Task: estimate the harmonic transition-state theory on optB88-vdW//rev-vdW-DF2 result for the reaction CH2C(CH)O* + O* → CH2C(C)O* + OH* on Ru(10-11) (remark: the same calculation in rev-vdW-DF2 missed its lab check on barriers).
Answer: log10 k_fwd (s⁻¹ per site, unit coverages) at 200 °C -0.4, log10 k_fwd (s⁻¹ per site, unit coverages) at 300 °C 2.0, log10 k_fwd (s⁻¹ per site, unit coverages) at 400 °C 3.6 and base-10 logarithm of the per-site reverse rate constant in s⁻¹ at 300 °C and unit coverages 3.4

Task: estimate the harmonic transition-state theory on optB88-vdW//rev-vdW-DF2 result for the surface reaction H2O(ads) → OH(ads) + H(ads) on Cp-covered Mo(110) (2.3 Cp nm⁻²) (supercell area of 1.75 nm²) (remark: the same calculation in rev-vdW-DF2 missed its lab check on clean surfaces' barriers).
Answer: lg(k_fwd/s⁻¹) at 200 °C 10.6, lg(k_fwd/s⁻¹) at 300 °C 11.0, lg(k_fwd/s⁻¹) at 400 °C 11.2 and base-10 logarithm of the per-site reverse rate constant in s⁻¹ at 300 °C and unit coverages -1.3